{"compound": "CH3 adsorbed on Si-terminated NbSi2(10-12) precovered with 16.9 Nb per nm²", "system": "1.53 nm² cell", "method": "rev-vdW-DF2", "remark": "the surface itself rearranges; the layer rearranges into a lower form than its reference; an adsorbed state may be short-lived; the layer is metastable", "smallest bond length between C of the adsorbate and Nb of the surface [Å]": 2.46, "smallest bond length between H of the adsorbate and Nb of the surface [Å]": 2.21, "maximum C–H bond distance in the adsorbate [Å]": 1.13}